First-principles data

CsGaBiH (space group P3m1), neutral H interstitial, 36-atom cell
functional: r2SCAN
maximum atomic displacement in the host lattice: 1.213 Å

Hg₃SSe₂ (space group Cm), indium dopant on a mercury site (next to 1 S and 3 Se), site fraction 1/18
functional: HSE06
substitution energy E_sub: -0.53 eV

Ba2Lu2O5 (space group Ima2), neutral Ba vacancy, 36-atom cell
functional: HSE06
calculated max. energy gap near EF: 3.525 eV
calculated E_LUMO − E_HOMO: 0.000 eV
maximum local spin moment: 0.256 μB

Al₂Au₃ (space group Pnma), (100) slab, 17.9 Å thick layer
functional: r²SCAN+D4
electron work function: 4.36 eV